{"formula": "dinickel silicide", "sg": "No. 62", "case": "Mn-for-Ni substitution (MnNi), most stable of the symmetry-inequivalent sites", "xc": "r2SCAN", "remark": "not checked against measurements", "dissolution energy of Mn with elemental bulk Mn and Ni as reference states [eV]": 0.52}
{"formula": "titanium(III) nitride", "sg": "No. 225", "case": "C trapped at a vacancy of N, relative to the defect-free crystal, C adjacent to 6 Ti, CH4 as C source and H2 as by-product, pure N as reservoir for the removed N", "xc": "r2SCAN", "remark": "not checked against measurements", "solution energy without ZPE correction [eV]": 2.90, "E_sol (with ZPE) [eV]": 2.35}
{"formula": "additional iridium atom in the amorphous Ta3N5 matrix", "case": "defect charge +1, EF at mid-gap, mean over cells (lowest-energy site in each)", "xc": "r2SCAN", "remark": "not checked against measurements; a learned potential made the glass", "E_sol (ref. bulk Ir) [eV]": 0.35, "solution energy with a gas-phase Ir atom as reference [eV]": -6.75}
{"formula": "additional ruthenium atom in the amorphous TeO2 matrix", "case": "defect charge +3, EF at mid-gap, mean over cells (lowest-energy site in each)", "xc": "PBEsol on r2SCAN geometries", "remark": "not checked against measurements; a learned potential made the glass", "E_sol (ref. bulk Ru) [eV]": 1.71, "solution energy with a gas-phase Ru atom as reference [eV]": -6.05}
{"formula": "cobalt disilicide", "sg": "No. 225", "case": "O trapped at a vacancy of Co, relative to the defect-free crystal, O adjacent to 2 Si, H2O as O source and H2 as by-product, pure Co as reservoir for the removed Co", "xc": "r2SCAN+rVV10 on rescaled r2SCAN geometries", "remark": "not checked against measurements", "solution energy without ZPE correction [eV]": 2.26, "E_sol incl. r2SCAN ZPE [eV]": 2.03}
{"formula": "added Ag atom in a-SiCN:H (H content 39 at.%)", "case": "defect charge +2, EF at mid-gap, mean over cells (lowest-energy site in each)", "xc": "r2SCAN", "remark": "not checked against measurements; the glass is a bond-switching model; charge or spin leaves the guest in some cells", "E_sol (ref. bulk Ag) [eV]": 4.72, "solution energy with a gas-phase Ag atom as reference [eV]": 1.85}
{"formula": "titanium diboride", "sg": "No. 191", "case": "Pt-for-Ti substitution (PtTi), chemical-potential range limited by precipitation of the pure elements or by vacancies forming spontaneously, without other compounds as competing phases", "xc": "optB86b-vdW on r2SCAN geometries", "remark": "not checked against measurements; may not be converged with the cell's size", "heat of solution of bulk platinum at the Ti-rich limit [eV]": 5.88, "heat of solution of bulk platinum at the B-rich limit [eV]": 2.59}
{"formula": "RhSi", "sg": "Pnma", "case": "Ta on Si's site", "xc": "RPBE on r2SCAN geometries", "remark": "not checked against measurements", "dissolution energy of Ta with elemental bulk Ta and Si as reference states [eV]": 2.03}
{"formula": "additional silver atom in the amorphous LaAlO3 matrix", "case": "defect charge +1, EF at mid-gap, mean over cells (lowest-energy site in each)", "xc": "PBEsol on r2SCAN geometries", "remark": "not checked against measurements; a learned potential made the glass", "E_sol (ref. bulk Ag) [eV]": 1.30, "solution energy with a gas-phase Ag atom as reference [eV]": -1.79}
{"formula": "wolfram", "sg": "No. 223", "case": "Ag on a lattice site (AgW), most stable of the symmetry-inequivalent sites", "xc": "RPBE on r2SCAN geometries", "remark": "not checked against measurements", "dissolution energy of Ag, referenced to bulk Ag [eV]": 2.22}
{"formula": "ruthenium monosilicide", "sg": "No. 221", "case": "Ni-for-Ru substitution (NiRu), chemical-potential range limited by precipitation of the pure elements or by vacancies forming spontaneously, without other compounds as competing phases", "xc": "RPBE on r2SCAN geometries", "remark": "not checked against measurements", "heat of solution of bulk nickel at the Ru-rich limit [eV]": 0.63, "heat of solution of bulk nickel at the Si-rich limit [eV]": 0.16}
{"formula": "titanium(IV) carbide", "sg": "No. 225", "case": "Be-for-C substitution (BeC), chemical-potential range limited by precipitation of the pure elements or by vacancies forming spontaneously, without other compounds as competing phases", "xc": "PBEsol on r2SCAN geometries", "remark": "not checked against measurements", "heat of solution of bulk beryllium at the Ti-rich limit [eV]": 2.04, "heat of solution of bulk beryllium at the C-rich limit [eV]": 2.71}